Within r2SCAN+U, NiSO₄·H₂O [C2/c, No. 15] is found to have a principal EFG component V_zz at the Ni site of 1.94 ×10²¹ V/m², a (V_xx − V_yy)/V_zz at the Ni site of 0.57, a size of the Ni NMR quadrupolar coupling C_Q of 7.59 MHz, a highest ν_NQR(Ni) of 4.00 MHz, a principal EFG component V_zz at the H site of 3.01 ×10²¹ V/m² and a (V_xx − V_yy)/V_zz at the H site of 0.06.
Ba3Rh2O7 [I4/mmm] was studied in HSE, where its computed bandgap equals 0.00 eV.
Al₂ScY₂ [Immm, No. 71] was studied in r²SCAN, where its Bader partial charge averaged over Y sites equals 1.43 e, its Bader partial charge averaged over Sc sites equals 1.08 e and its Bader partial charge averaged over Al sites equals -1.97 e.
Within r2SCAN+rVV10, CsSe₃TmZn [Cmcm, No. 63] is found to have a 5p-projected electron count per Cs site in the occupied bands of 6.0, a centre of gravity of the occupied Cs 5p states with respect to the top of the valence band of -8.00 eV, a 5d-projected electron count per Tm site in the occupied bands of 1.9, a 3d-projected electron count per Zn site in the occupied bands of 10, a centre of gravity of the occupied Zn 3d states with respect to the top of the valence band of -6.46 eV and a 4p-projected electron count per Se site in the occupied bands of 4.9.
BrO₂Pa [Cmcm, No. 63] was studied in r2SCAN + spin-orbit coupling, where its r2SCAN+SOC band gap equals 2.24 eV.
Within r²SCAN, Pt2Ga [Pnma] is found to have a spectral width of the indefinite-permittivity range of 0.00 eV and a mean ε2 over 800–2500 nm (interband only, no Drude term) of 39.
Within r2SCAN+rVV10 shifted to the HSE06 gap, Cl₆KRbTc [P3̄1c, No. 163] is found to have a direct-transition absorption onset at α = 1 × 10⁴ cm⁻¹ of 3.46 eV, a computed optical absorption onset relative to E_g of 0.07 eV, a direct-transition absorption onset at α = 10 × 10⁴ cm⁻¹ of 4.01 eV, a direct absorption coefficient at 589 nm of 0.00 per μm and a η_max of an ideal 0.5 μm thick solar cell (direct transitions only) of 1.0 %.
Within r²SCAN, Cu₉Zr [C2/m, No. 12] is found to have a 4d-projected electron count per Zr site in the occupied bands of 3.4, a centre of gravity of the occupied Zr 4d states with respect to the Fermi energy of -2.71 eV, a 3d-projected electron count per Cu site in the occupied bands of 9.8 and a centre of gravity of the occupied Cu 3d states with respect to the Fermi energy of -3.13 eV.
Within r²SCAN, GaLa₂Sn [Amm2, No. 38] is found to have a ρλ product along the least favorable axis of 66.6 ×10⁻¹⁶ Ω m² and a charge-current spin polarization P_j of 70 %.
Within r²SCAN, Ga₃RhSc₈ [P6₃mc, No. 186] is found to have a ρλ product along the least favorable axis of 547 ×10⁻¹⁶ Ω m².
PtTa₂Ti₂ [I4/mmm, No. 139] was studied in r²SCAN, where its DOS at E_F with SOC equals 0.79 per eV per atom and its cohesive energy E_c including the spin-orbit interaction equals 6.35 eV per atom.
RbV(SO4)2 [P-3] was studied in HSE, where its computed bandgap equals 3.27 eV.